First-principles data

orthorhombic Nb5Ni [Cmmm], 5 GPa; vdW-DF3-opt1; density of states within about 0.2 eV of the Fermi level 0.962 states/eV per atom
tetragonal Ti4WCo3 [P4/mmm]; LDA+SOC; density of states within about 0.2 eV of the Fermi level 0.987 states/eV per atom
orthorhombic CoCuTi2 [Imm2]; DFT-PBEsol; density of states within about 0.2 eV of the Fermi level 0.916 states/eV per atom; mean Fermi velocity 2.068 10⁵ m/s; shear modulus (Hill average) 31.98 GPa; Young's modulus (Hill average) 89.91 GPa; Poisson's ratio (Hill average) 0.406; longitudinal speed of sound in a polycrystal 5.441 km/s
tetragonal MoPdZn2 [P4/mmm], in the unit cell of NbPdZn2; r2SCAN+SOC; density of states within about 0.2 eV of the Fermi level 0.534 states/eV per atom; mean Fermi velocity 4.704 10⁵ m/s